layered hexagonal AlN (P63/mmc), (0001) surface, 10.4 Å film | HSE06@PBE | ionization energy 6.20 eV; vs experiment: AlN (P63mc): ionisation energy = 9.5 eV (air-exposed epitaxial film, unchanged after sputter and anneal, synchrotron ARUPS)
CdMgAlGa3O8 (R3m) | DFT-PBEsol | formation energy -2.18 eV per atom
Ge$_6$Si (P1, #1), Ga-on-Ge substitution (Ga$_\text{Ge}$) (site 1 of 12), substituted fraction x = 1/24 | optB88-vdW (remark: doubtful: it includes the strain energy of another functional's geometry) | substitution energy 0.06 eV
InP, (110) film, ca. 8 Å thick, outermost phosphorus exchanged for bismuth | DFT-HSE06 (remark: doubtful: the step to a band edge, which was taken from another method's bands, may not hold here) | calculated band gap 0.63 eV